Task: estimate the DFT (r2SCAN) result for rhombohedral GaLaPd₂ (R3̄m) (remark: without LO-TO splitting).
Answer: top zone-centre optical mode 191 cm-1

Task: estimate the r2SCAN+D3(BJ)-ATM result for orthorhombic B₂C₂Mg (Pnnm) (under +3.6% shear between [010] and [001]) (remark: without LO-TO splitting).
Answer: top zone-centre optical mode 1172 cm-1

Q: What does GAM give for pyrite-type MgO₂ (biaxially strained by -4.5% in the (001) plane) (remark: without LO-TO splitting)?
A: The top zone-centre optical mode is 892 cm-1.

Task: estimate the DFT (r2SCAN) result for monoclinic Cd₂Rb₂SnTe₄ (C2/m) (in the Rb₂SnZn₂Te₄ lattice) (remark: without LO-TO splitting).
Answer: top zone-centre optical mode 169 cm-1